Calculated properties

Formula	Symmetry	System	Theory	Remark	Result
ordered Mg0.25Hg0.25Zn0.5Te	I-4, tetragonal	Sb_Hg defect, 1 out of 4	r²SCAN	-	lattice parameter along the a axis 6.455 Å; c-axis lattice parameter 12.31 Å; avg. dopant–NN distance (4 neighbors) 3.003 Å; ΔV/V (per-atom volumes) 1.832 %
BaCuN	P42/mmc, tetragonal	neutral V_N defect, 24-atom host supercell	HSE06	-	calculated ε(lowest unoccupied) − ε(highest occupied) 0.000 eV
SrAc2S2H4	I4/mmm	(100) surface, 8.3 Å film	HSEsol	-	ionization potential 4.6 eV
Fe3CuSb4Te4	Pm, monoclinic	-	PBEsol	not the ground state	DOS within ~0.4 eV of E_F 0.852 states/eV per atom; spin polarisation of the electronic states near the Fermi level -54.46 %; modulus of rigidity (Hill average) 12.35 GPa; Young's modulus (Voigt–Reuss–Hill average) 33.86 GPa; max. Γ phonon freq. (computed cell) 253.7 cm^-1; maximum site-projected spin moment 2.338 μ_B
Ga3Bi (10-10)	P63/mmc, hexagonal	d_slab = 5.7 Å	PBEsol	doubtful	surface energy γ 0.4 J m-2
Rh4CuZnGa2	P4/mmm, tetragonal	Pb_Ga defect (site 2 of 2), 1 out of 8	r2SCAN+SOC	-	DOS within ~0.4 eV of E_F 0.565 states/eV per atom
post-perovskite magnesium metagermanate (110)	-	d_slab = 5.4 Å	r²SCAN	-	electron affinity 3.4 eV
KCuH2 (110)	C2/m, monoclinic	d_slab = 16.6 Å	r²SCAN	-	electron affinity 1.4 eV
LiLuTe2 (11-20)	R-3m, rhombohedral	d_slab = 10.5 Å	mBEEF	-	calculated min. direct gap 1.408 eV
ordered W0.5Mo0.5P1.25As0.75	Cm, monoclinic	neutral V_As defect (next to 2 Mo, 1 P and 1 W), 36-atom host supercell, chemical potentials taken from the elemental phases	PBEsol	-	formation energy 3.1 eV
θ-CuGa2 (001)	P4/mmm, tetragonal	d_slab = 5.8 Å	WC	-	DOS within ~0.2 eV of E_F 0.490 states/eV per atom
Hf2VC3 (10-10)	P-3m1, trigonal	d_slab = 5.5 Å	PET-OMat-S (machine-learned potential)	-	surface energy γ 2.8 J m-2
Sr2Rh4Ga3Sn	P-4m2, tetragonal	neutral Sn_Ga defect (4-fold site), 30-atom host supercell, chemical potentials taken from the elemental phases	PBEsol	-	formation energy 0.1 eV
ordered Zr0.75Ti0.25Se0.25Te1.75	P3m1, trigonal	neutral V_Te defect (site 4 of 7), 36-atom host supercell, chemical potentials taken from the elemental phases	PET-OMat-S (machine-learned potential)	doubtful: it includes the strain energy of another functional's geometry	formation energy 2.1 eV
BaPtIn5	P4/mmm	neutral Pt vacancy, 28-atom cell	HSE06	-	DOS within ~0.4 eV of E_F 0.349 states/eV per atom
Cu8P (100)	I4/mmm, tetragonal	d_slab = 15.1 Å	r2SCAN+D3(BJ)	-	DOS within ~0.2 eV of E_F 0.332 states/eV per atom
RhCuSe4	P2/m	(100) surface, 4.8 Å film	HSE06	doubtful: it includes the strain energy of another functional's geometry	surface energy γ 0.6 J m-2
Ta5Rh	Cmmm, orthorhombic	neutral V_Ta defect (next to 4 Rh and 4 Ta), 36-atom host supercell, Ta-rich regime	PBEsol	-	formation energy 3.1 eV
NbAu2	Cmcm	(001) surface, 9.6 Å film	SOGGA	doubtful: it includes the strain energy of another functional's geometry	surface energy γ 1.4 J m-2
barium calcium tungsten oxide (010)	C2/m, monoclinic	d_slab = 11.8 Å	HSE06	-	electron affinity 2.1 eV
Ca2Ni3O8	C2/m, monoclinic	-	SevenNet-0 (machine-learned potential)	-	volume 12 Å³ per atom
Hf4CN3	P-3m1, trigonal	-	PBEsol	-	volume 12 Å³ per atom
CaNiGa4	Pmma, orthorhombic	-	HSE06	-	DOS within ~0.4 eV of E_F 0.267 states/eV per atom
La2PdZn4Ga3	P-4m2, tetragonal	neutral Pd_Zn defect (site 3 of 3), 30-atom host supercell	BEEF-vdW	-	DOS within ~0.4 eV of E_F 0.473 states/eV per atom
Fe3SnC	Pm-3m	Sb substituting for Sn, 1 in 8	HSE06	-	DOS within ~0.4 eV of E_F 0.183 states/eV per atom
Cu3VSe3S	R3m, rhombohedral	-	MACE-MPA-0+D3(BJ) (machine-learned potential)	-	heat of formation -0.5 eV per atom
fluorite-type AuIn2	-	Mn_Au defect, 1 out of 8	HSE12s	doubtful: a missing or small moment may come from starting with too little spin, or none	DOS within ~0.4 eV of E_F 0.308 states/eV per atom
Ni3Pd5Se8	C2/m, monoclinic	-	SevenNet-l3i5 (machine-learned potential)	-	max. Γ phonon freq. (computed cell) 241.0 cm^-1; E_mix (ref. PdSe and NiSe, both P63/mmc) 5.365 meV per atom
SrBi2O6	P-31m, trigonal	-	r²SCAN	-	harmonic average of the effective mass of holes over crystal directions 3.844 m0
Hf3Ti4N7	R3m, rhombohedral	-	HSE06	-	DOS within ~0.4 eV of E_F 0.312 states/eV per atom
BaAuIn2Si	I4mm, tetragonal	neutral V_Si defect, 25-atom host supercell, chemical potentials taken from the elemental phases	PET-OMat-S (machine-learned potential)	-	formation energy 0.8 eV
strontia	-	(10-11) thin film, roughly 15 Å in thickness, outermost O sites occupied by S	PBEsol	-	mean nearest-neighbour distance 2.470 Å; separation of the outermost nuclei along the surface normal 15.25 Å; nearest-neighbour distance from a substitution site to the rest of the slab 2.672 Å